atomic H on Ru (10-15) pre-dosed with Me-amd at 2.4 nm⁻², 1.69 nm² cell, Me-amd: N,N'-dimethylacetamidinate; optB88-vdW//rev-vdW-DF2 (remark: the same calculation in rev-vdW-DF2 missed its lab check on clean surfaces; the clean surface's cell may differ in width); change in adsorption energy from the clean surface (positive if weaker): 0.08 eV